Crystal & Case & Theory & Remark & Result \\
\hline
Si(111) with a full monolayer of Cl, one bound to each top Si atom & In atom (in C2H6In; bonded to 2 C, and to Cl of the surface) of reacted InMe3 (split into C2H6ClIn (with Cl from the slab, with no bond to the surface) and CH3 (on Si)), coverage 0.87 per nm² & r²SCAN+rVV10 & other products may be lower & bond length In-C 2.14 Å; bond length In-Cl (to the surface) 2.40 Å; height above the adsorbate-free surface's top heavy atom 2.8 Å \\
clean, distorted cubic TaN(100) surface & In atom (in CH3In; bonded to C, and to Ta of the surface) of reacted InMe3 (split into CH3In (on Ta) and 2 × CH3 (on Ta)), coverage 0.65 per nm² & r²SCAN+rVV10 & the thin slab distorts; the surface is metastable, as it has a lower form; other products may be lower & bond length In-C 2.16 Å; bond length In-Ta (to the surface) 2.83 Å; height above the adsorbate-free surface's top heavy atom 2.2 Å \\